DFT (PBEsol) run on BiAuTe₄ (space group P2/m) finished: volume = 29.9 Å³/atom
r2SCAN meta-GGA run on HfGa₂SrO₆ (space group Imm2) finished: volume = 11.2 Å³/atom
PET-OMAD-S (machine-learned potential) run on TiBa₃O₅ (space group I4/mcm), at a pressure of 16 GPa finished: volume = 14.8 Å³/atom
DFT (PBE) run on SiGe (space group Pmma), biaxial ε_∥ = -3%, (100) plane (remark: doubtful: the gap is so narrow that the bands may be crossed or inverted) finished: theoretical smallest direct gap = 0.021 eV